First-principles data

According to PBE+D3(BJ), ordered SnS0.5Se1.5 (P-3m1) (+3% equibiaxial strain in (0001)) has a volume of 25 Å³ per atom. At the PBE+D3(BJ) level, GaAlAs2 (P3m1) (at 1.5 GPa) shows a volume of 23 Å³ per atom.